DFT results

HSE06 + one-dimensional multiphonon theory gives interstitial nitrogen in zinc blende SiC (M_tot = 1 μ_B at q = +2, M_tot = 0 μ_B at q = +1) (remark: the spin is unsure; other routes probably dominate; such values missed their lab check badly, and real capture can be far faster) a direct multiphonon-emission cross section for conduction-band electron capture at 300 K, q = +2 of 9.1e-24 cm², a direct multiphonon-emission cross section for conduction-band electron capture at 150 K, q = +2 of 7.9e-24 cm², a direct multiphonon-emission cross section for conduction-band electron capture at 450 K, q = +2 of 2.1e-23 cm², a direct multiphonon rate coefficient for electron capture at T = 300 K into the defect with initial charge q = +2 of 1.9e-16 cm³/s, a thermal activation energy of σ_n near 300 K, electron capture at q = +2 of 0.03 eV and a hole capture cross-section σ_p at 300 K via direct multiphonon emission, defect charge q = +1 before capture of 2.6e-19 cm².